DFT results

crystal & space group & case & functional & mean density of states in a window of roughly ±0.4 eV centred on E_F [states/eV per atom] \\
\hline
TaMo2TiS8 & Pmm2, #25 & substitutional Cl on the S site (next to 1 Mo and 2 Ti), substitution level 1/32 & GFN1-xTB (tight binding) & 0.697 \\
PtPdGe & P1, #1 & neutral Pt-on-Pd antisite defect (site 3 of 3), calculated in a cell of 27 atoms & r²SCAN & 0.212 \\
RuW & P-6m2, #187 & - & r²SCAN & 0.813 \\
Zn12V2TiHf & I4/mmm, #139 & - & DFT-LDA & 0.591 \\